{"compound": "tetragonal molybdenum aluminum nitride (MoAlN₂)", "space_group": "I4₁/amd, tetragonal", "method": "PET-OMat-S (machine-learned potential)", "lowest optical phonon at the zone centre (negative if imaginary) [cm⁻¹]": 69.44}
{"compound": "monoclinic potassium lithium lead oxide (K₂Li₂PbO₄)", "space_group": "C2/m, monoclinic", "method": "HSE", "lattice constant a [Å]": 12.13, "lattice constant b [Å]": 3.371, "lattice constant c [Å]": 6.335, "density [g/cm³]": 4.975, "mean distance to the nearest neighbour [Å]": 2.159, "β of the conventional cell [°]": 110.6}
{"compound": "GaBNP", "space_group": "P3m1", "method": "GGA-PBEsol", "lattice constant a [Å]": 3.179, "lattice constant c [Å]": 5.350, "density [g/cm³]": 4.452, "mean distance to the nearest neighbour [Å]": 1.773, "shortest distance from N to its first shell of neighbours [Å]": 1.577, "longest distance from N to its first shell of neighbours [Å]": 1.577}
{"compound": "monoclinic yttrium scandium oxide (Y₃Sc₅O₄)", "space_group": "C2, monoclinic", "method": "r²SCAN", "energy of formation [eV/atom]": -2.08}
{"compound": "cubic Sr₃AsBr₃", "space_group": "Pm-3m, cubic", "method": "r²SCAN", "lattice constant a [Å]": 6.254, "density [g/cm³]": 3.920, "mean distance to the nearest neighbour [Å]": 3.127}
{"compound": "PtAg2Zn3", "space_group": "P4/mmm", "method": "DFT-LDA", "density of states within about 0.2 eV of the Fermi level [states/eV per atom]": 0.274}
{"compound": "triclinic tantalum niobium silver chloride (TaNbAgCl₁₂)", "space_group": "P1, triclinic", "method": "r2SCAN+D3(BJ)-ATM", "calculated band gap [eV]": 0.00}
{"compound": "tetragonal Nb-Pd-Zn compound NbPdZn₂", "space_group": "P4/mmm, tetragonal", "method": "HSE", "energy of formation [eV/atom]": -0.35}